PdRb2F2I2 (Pmm2, No. 25); HSE06 hybrid DFT; computed energy gap: 1.77 eV
SnNi2Zr2 (Cmmm, No. 65), +1.5% (010) biaxial strain, out-of-plane dimension fixed; r2SCAN+SOC; computed energy gap: 0.00 eV